Formula  Space group  Method  Calculated E_gap [eV]
In3Al2AsSb4  Imm2  HSE06  0.76